First-principles data

Stillinger-Weber (force field) run on Zn3Hg5Se4Te4 in Cm finished: GH = 19.41 GPa, VRH Young's modulus = 51.94 GPa, maximum zone-centre phonon frequency ω_max of the modelled cell = 295.9 cm^-1, mixing energy relative to Zn2SeTe and Hg2SeTe in the P3m1 structure = 11.36 meV atom⁻¹, Hill-averaged Poisson ratio = 0.338, longitudinal sound velocity vl (polycrystalline) = 3.288 km/s
SOGGA run on Pt2AgS3 in P-3m1 finished: GH = 26.39 GPa, VRH Young's modulus = 71.31 GPa, elastic tensor component C11 = 146.0 GPa, elastic tensor component C12 = 66.04 GPa, elastic tensor component C13 = 58.47 GPa, elastic tensor component C33 = 88.11 GPa
PBEsol run on Fr3KBr2Cl2 in Cmmm finished: GH = 6.19 GPa, VRH Young's modulus = 16.13 GPa, maximum zone-centre phonon frequency ω_max of the modelled cell = 130.5 cm^-1, mixing energy relative to Fr3KBr4 and Fr3KCl4 in the Cmmm structure = 1.673 meV atom⁻¹, Hill-averaged Poisson ratio = 0.304, longitudinal sound velocity vl (polycrystalline) = 2.202 km/s
PET-OMat-S (machine-learned potential) run on Ti3MoC4 in C2/m finished: GH = 183.3 GPa, VRH Young's modulus = 449.5 GPa, Hill-averaged Poisson ratio = 0.226, longitudinal sound velocity vl (polycrystalline) = 9.394 km/s, vt (polycrystal) = 5.590 km/s, Debye temperature from elastic constants = 850.3 K
PET-OMat-S (machine-learned potential) run on Ni2B in Fm-3m finished: GH = 66.20 GPa, VRH Young's modulus = 180.9 GPa, elastic tensor component C11 = 479.7 GPa, elastic tensor component C12 = 97.72 GPa, elastic tensor component C44 = 26.35 GPa, Hill-averaged Poisson ratio = 0.366
r2SCAN run on Sr2AgCuO4 in P4/mmm finished: GH = 60.40 GPa, VRH Young's modulus = 153.6 GPa, elastic tensor component C11 = 277.4 GPa, elastic tensor component C12 = 101.1 GPa, elastic tensor component C13 = 38.58 GPa, elastic tensor component C33 = 157.4 GPa
PET-OMAD-S+D3(BJ) (machine-learned potential) run on Al5GaSe6 in Cm finished: GH = 22.72 GPa, VRH Young's modulus = 56.96 GPa, maximum zone-centre phonon frequency ω_max of the modelled cell = 453.6 cm^-1, Hill-averaged Poisson ratio = 0.254
PET-MAD-S 1.6 (machine-learned potential) run on Ag2BiSbF8 in I4/mmm finished: GH = 31.20 GPa, VRH Young's modulus = 83.22 GPa, maximum zone-centre phonon frequency ω_max of the modelled cell = 417.6 cm^-1, Hill-averaged Poisson ratio = 0.334, longitudinal sound velocity vl (polycrystalline) = 4.386 km/s, vt (polycrystal) = 2.192 km/s
rigid-ion Morse (force field) run on Zr3GeO8 in P-43m finished: GH = 89.04 GPa, VRH Young's modulus = 239.4 GPa, maximum zone-centre phonon frequency ω_max of the modelled cell = 900.8 cm^-1, Hill-averaged Poisson ratio = 0.344, longitudinal sound velocity vl (polycrystalline) = 7.913 km/s, vt (polycrystal) = 3.855 km/s
PBEsol run on Ag2BiSbSe4 in Imma finished: GH = 21.23 GPa, VRH Young's modulus = 57.75 GPa, Hill-averaged Poisson ratio = 0.360, longitudinal sound velocity vl (polycrystalline) = 3.559 km/s, vt (polycrystal) = 1.664 km/s, Debye temperature from elastic constants = 195.2 K
MACE-MPA-0+D3(BJ) (machine-learned potential) run on Sr8N4O in F-43m finished: GH = 20.95 GPa, VRH Young's modulus = 54.58 GPa, elastic tensor component C11 = 65.03 GPa, elastic tensor component C12 = 36.70 GPa, elastic tensor component C44 = 27.22 GPa, Hill-averaged Poisson ratio = 0.303
HSE06 run on MgGaAlSe2STe in P1 finished: GH = 20.31 GPa, VRH Young's modulus = 51.57 GPa, mixing energy relative to MgGaAlSe3Te and MgGaAlS3Te in the P1 structure = 2.199 meV atom⁻¹, Hill-averaged Poisson ratio = 0.270, longitudinal sound velocity vl (polycrystalline) = 4.034 km/s, vt (polycrystal) = 2.266 km/s